Computed values

DFT-PBEsol gives CrFe5Si2 (I4/mmm) (remark: doubtful) a crystallographic density Dx of 7.726 g cm⁻³, an average nearest-neighbor distance of 2.356 Å, a cell length a of 3.821 Å, a unit cell dimension c of 11.40 Å and a mean distance between the silicon site and the 14 closest atoms of 2.516 Å.

DFT-r2SCAN gives MoV₂C₂ (Cmc2₁) a crystallographic density Dx of 7.164 g cm⁻³, an average nearest-neighbor distance of 2.032 Å, a cell length a of 2.981 Å, a b lattice parameter of 9.591 Å, a unit cell dimension c of 7.194 Å and a mean distance between the molybdenum site and the 4 closest atoms of 2.207 Å.

DFT-HSE06 gives Bi₂AuK₂Cs₃ (R-3m) a crystallographic density Dx of 5.140 g cm⁻³, an average nearest-neighbor distance of 3.415 Å, a cell length a of 6.366 Å, a unit cell dimension c of 30.15 Å and an average distance from the Bi site to its first coordination shell of 2.763 Å.

DFT-r2SCAN gives K₅H₄Br (R-3m) a crystallographic density Dx of 1.823 g cm⁻³, an average nearest-neighbor distance of 2.914 Å, a cell length a of 4.157 Å, a unit cell dimension c of 51.03 Å and a mean distance between the bromine site and the 6 closest atoms of 3.201 Å.

DFT-PBEsol gives SnAgSb (P3m1) a crystallographic density Dx of 7.987 g cm⁻³, an average nearest-neighbor distance of 2.841 Å, a cell length a of 3.857 Å, a unit cell dimension c of 5.620 Å and a mean distance between the silver site and the 6 closest atoms of 2.843 Å.

DFT-r2SCAN gives ordered Mg₀.₈₇₅Cd₀.₁₂₅O (R-3m) a crystallographic density Dx of 4.385 g cm⁻³, an average nearest-neighbor distance of 2.119 Å, a cell length a of 3.006 Å, a unit cell dimension c of 59.60 Å and a mean distance between the cadmium site and the 6 closest atoms of 2.320 Å.

DFT-PBEsol gives V2ZrPd4Ge2Si2 (Immm) a crystallographic density Dx of 8.252 g cm⁻³, an average nearest-neighbor distance of 2.494 Å, a cell length a of 3.720 Å, a b lattice parameter of 6.948 Å, a unit cell dimension c of 12.77 Å and a mean distance between the vanadium site and the 13 closest atoms of 2.828 Å.

DFT-HSE06 predicts that Cu₂SiSe₃ (P2₁/c) has a crystallographic density Dx of 5.133 g cm⁻³, an average nearest-neighbor distance of 2.331 Å, a cell length a of 6.510 Å, a b lattice parameter of 6.537 Å, a unit cell dimension c of 13.55 Å and a β (conventional cell) of 118.4 degrees. Measurements on Cu2SiSe3 (β, monoclinic, Cc) find a density of 5.237 g/cm³ (X-ray density).

r2SCAN+D3(BJ) predicts that Mo₃HfS₆Te₂ (P3m1) has a crystallographic density Dx of 6.174 g cm⁻³, an average nearest-neighbor distance of 2.495 Å, a cell length a of 3.346 Å, a unit cell dimension c of 25.34 Å and a mean distance between the hafnium site and the 6 closest atoms of 2.505 Å.

DFT-HSE06 gives Ba3SrGe2O8 (Amm2) a crystallographic density Dx of 6.387 g cm⁻³, an average nearest-neighbor distance of 2.129 Å, a cell length a of 5.582 Å, a b lattice parameter of 5.581 Å, a unit cell dimension c of 12.90 Å and a mean distance between the germanium site and the 6 closest atoms of 1.939 Å.

DFT-r2SCAN gives V6WMn (Cmmm) a crystallographic density Dx of 8.556 g cm⁻³, an average nearest-neighbor distance of 2.549 Å, a cell length a of 5.948 Å, a b lattice parameter of 11.95 Å, a unit cell dimension c of 2.974 Å and a mean distance between the tungsten site and the 8 closest atoms of 2.601 Å.

DFT-r2SCAN gives Ba4PtLi (C2/m) a crystallographic density Dx of 4.001 g cm⁻³, an average nearest-neighbor distance of 3.190 Å, a cell length a of 16.72 Å, a b lattice parameter of 4.628 Å, a unit cell dimension c of 9.119 Å and a β (conventional cell) of 117.9 degrees.

DFT-HSE06 predicts that Hg₆MgS₇ (R3m) has a crystallographic density Dx of 6.739 g cm⁻³, an average nearest-neighbor distance of 2.540 Å, a cell length a of 4.172 Å, a unit cell dimension c of 71.22 Å and a mean distance between the mercury site and the 4 closest atoms of 2.563 Å.

DFT-r2SCAN gives Nb3Mo2Co (Cmmm) a crystallographic density Dx of 9.120 g cm⁻³, an average nearest-neighbor distance of 2.735 Å, a cell length a of 4.516 Å, a b lattice parameter of 13.55 Å, a unit cell dimension c of 6.303 Å and a mean distance between the cobalt site and the 8 closest atoms of 2.743 Å.

DFT-HSE06 predicts that HfIn₂Br₂I₄ (C2/m) has a crystallographic density Dx of 4.947 g cm⁻³, an average nearest-neighbor distance of 2.893 Å, a cell length a of 13.56 Å, a b lattice parameter of 8.145 Å, a unit cell dimension c of 8.155 Å and a β (conventional cell) of 126.7 degrees.

DFT-r2SCAN predicts that GaVMoC (P-3m1) has a crystallographic density Dx of 7.607 g cm⁻³, an average nearest-neighbor distance of 2.224 Å, a cell length a of 2.977 Å, a unit cell dimension c of 13.00 Å and a mean distance between the vanadium site and the 3 closest atoms of 2.028 Å.

DFT-r2SCAN gives V₂MoN (P4/nmm) a crystallographic density Dx of 7.571 g cm⁻³, an average nearest-neighbor distance of 2.185 Å, a cell length a of 2.991 Å, a unit cell dimension c of 10.38 Å and a mean distance between the molybdenum site and the 5 closest atoms of 2.172 Å.

DFT-PBEsol gives Hg₅MgS₆ (C222) a crystallographic density Dx of 6.755 g cm⁻³, an average nearest-neighbor distance of 2.508 Å, a cell length a of 5.849 Å, a unit cell dimension c of 5.848 Å and a mean distance between the mercury site and the 4 closest atoms of 2.548 Å.

DFT-r2SCAN predicts that HgGe₂O₅ (P-1) has a crystallographic density Dx of 7.497 g cm⁻³, an average nearest-neighbor distance of 1.845 Å, a cell length a of 5.466 Å, a b lattice parameter of 5.556 Å, a unit cell dimension c of 7.076 Å and a mean distance between the mercury site and the 8 closest atoms of 2.538 Å.

DFT-PBEsol predicts that Ni₄PdAuFe₂ (P4/mmm) has a crystallographic density Dx of 11.16 g cm⁻³, an average nearest-neighbor distance of 2.555 Å, a cell length a of 3.680 Å, a unit cell dimension c of 7.138 Å and a mean distance between the gold site and the 12 closest atoms of 2.588 Å.

DFT-PBEsol gives Li3N (Pm-3m) a crystallographic density Dx of 1.012 g cm⁻³, an average nearest-neighbor distance of 1.926 Å, a cell length a of 3.852 Å and a mean distance between the lithium site and the 2 closest atoms of 1.926 Å. As measured, Li3N (P6/mmm) has a density of 1.3 g/cm³.

DFT-r2SCAN predicts that NiAg₇ (C2/m) has a crystallographic density Dx of 10.30 g cm⁻³, an average nearest-neighbor distance of 2.756 Å, a cell length a of 9.550 Å, a b lattice parameter of 2.880 Å, a unit cell dimension c of 9.764 Å and a β (conventional cell) of 102.3 degrees.

DFT-r2SCAN gives Ti₂HfPb₃O₉ (Pm) a crystallographic density Dx of 8.711 g cm⁻³, an average nearest-neighbor distance of 2.028 Å, a cell length a of 5.771 Å, a b lattice parameter of 3.985 Å, a unit cell dimension c of 8.954 Å and a β (conventional cell) of 105.7 degrees.

r2SCAN+D3(BJ) predicts that C₁₂F₈N₄S₂ (C2/m) has a crystallographic density Dx of 2.099 g cm⁻³, an average nearest-neighbor distance of 1.358 Å, a cell length a of 10.16 Å, a b lattice parameter of 6.198 Å, a unit cell dimension c of 10.47 Å and a β (conventional cell) of 92.25 degrees.

DFT-r2SCAN predicts that Cd2Pb3S3Se2 (Imm2) has a crystallographic density Dx of 5.574 g cm⁻³, an average nearest-neighbor distance of 2.704 Å, a cell length a of 4.349 Å, a b lattice parameter of 4.594 Å, a unit cell dimension c of 32.81 Å and a mean distance between the lead site and the 4 closest atoms of 2.879 Å.

rVV10 predicts that ordered HgTe₀.₃₇₅Se₀.₆₂₅ (Cm) has a crystallographic density Dx of 7.849 g cm⁻³, an average nearest-neighbor distance of 2.685 Å, a cell length a of 14.43 Å, a b lattice parameter of 9.289 Å, a unit cell dimension c of 8.982 Å and a β (conventional cell) of 123.1 degrees.

DFT-r2SCAN gives Ag₄LaBa₃ (P4/mmm) a crystallographic density Dx of 6.323 g cm⁻³, an average nearest-neighbor distance of 3.387 Å, a cell length a of 3.996 Å, a unit cell dimension c of 16.16 Å and an average distance from the Ag site to its first coordination shell of 3.398 Å.

r2SCAN+rVV10 predicts that GePtS₂Te₂ (P-3m1) has a crystallographic density Dx of 7.426 g cm⁻³, an average nearest-neighbor distance of 2.620 Å, a cell length a of 3.852 Å, a unit cell dimension c of 10.22 Å and a mean distance between the platinum site and the 6 closest atoms of 2.660 Å.

DFT-r2SCAN predicts that Mn2Co4AlSi (R-3m) has a crystallographic density Dx of 7.500 g cm⁻³, an average nearest-neighbor distance of 2.403 Å, a cell length a of 3.973 Å, a unit cell dimension c of 19.46 Å and a mean distance between the silicon site and the 8 closest atoms of 2.410 Å.

DFT-PBEsol gives Fe6GeSn (P4/mmm) a crystallographic density Dx of 9.056 g cm⁻³, an average nearest-neighbor distance of 2.476 Å, a cell length a of 4.013 Å, a unit cell dimension c of 5.993 Å and a mean distance between the germanium site and the 8 closest atoms of 2.445 Å.

DFT-r2SCAN predicts that Ni₄Pt₃ (Immm) (AFM, alternating (010) planes) has a crystallographic density Dx of 15.13 g cm⁻³ and an average nearest-neighbor distance of 2.586 Å.

DFT-r2SCAN predicts that Ga₆As₅Sb (P3m1) has a crystallographic density Dx of 5.335 g cm⁻³, an average nearest-neighbor distance of 2.464 Å, a cell length a of 4.064 Å, a unit cell dimension c of 19.90 Å and a mean distance between the gallium site and the 4 closest atoms of 2.489 Å.